{"compound": "CdPb4S3Se2", "space_group": "I4/mmm", "method": "rev-vdW-DF2", "remark": "doubtful: it includes the strain energy of another functional's geometry", "formation energy [eV per atom]": -0.62}
{"compound": "SiSn7", "space_group": "Cm", "method": "PET-OMAD-S (machine-learned potential)", "formation energy [eV per atom]": 0.06}
{"compound": "V2Mn", "space_group": "I4/mmm", "method": "TPSS", "remark": "doubtful: it includes the strain energy of another functional's geometry", "formation energy [eV per atom]": -0.26}
{"compound": "Y4SiPTeSe", "space_group": "Imma", "system": "C2/m order with 50% unlike pairs", "method": "LDA", "remark": "doubtful: it includes the strain energy of another functional's geometry", "formation energy [eV per atom]": -1.50}
{"compound": "wurtzite indium arsenide", "method": "TPSS", "remark": "doubtful: it includes the strain energy of another functional's geometry", "formation energy [eV per atom]": -0.20, "lab value": "InAs (F-43m): formation enthalpy = -58.6 kJ/mol (298 K)"}
{"compound": "Ir5Si3", "space_group": "Cmmm", "method": "r2SCAN-L", "remark": "doubtful: it includes the strain energy of another functional's geometry", "formation energy [eV per atom]": -0.31}
{"compound": "Co3Mn2", "space_group": "R-3m", "method": "PBEsol", "formation energy [eV per atom]": 0.11}
{"compound": "B4Cr2InNb", "space_group": "Pmmm", "method": "RPA@r2SCAN", "formation energy [eV per atom]": -0.38}
{"compound": "FePbTi", "space_group": "P63/mmc", "method": "r²SCAN", "remark": "not the ground state; doubtful: it includes the strain energy of another functional's geometry", "formation energy [eV per atom]": 0.19}
{"compound": "HfPdAgAl", "space_group": "F-43m", "method": "MS-PBEl", "formation energy [eV per atom]": -0.56}
{"compound": "MoCu3S4", "space_group": "Ima2", "method": "r²SCAN", "formation energy [eV per atom]": -0.34}
{"compound": "Ti4Si2CN", "space_group": "P-3m1", "method": "r2SCAN+D3(BJ)-ATM", "formation energy [eV per atom]": -1.14}
{"compound": "Ti3Rh6In2Sn", "space_group": "Immm", "method": "PBEsol", "formation energy [eV per atom]": -0.72}
{"compound": "B2Hf3", "space_group": "P4/mbm", "method": "OFR2", "formation energy [eV per atom]": -0.49}
{"compound": "Cs2CuH4", "space_group": "I4/mmm", "method": "HSE06", "remark": "doubtful: it includes the strain energy of another functional's geometry", "formation energy [eV per atom]": -0.02}
{"compound": "BaWO4 (barium tungstate)", "space_group": "I41/amd", "method": "HSE06", "formation energy [eV per atom]": -2.68, "lab value": "BaWO4 (I41/a): formation enthalpy = -1703 kJ/mol (298 K)"}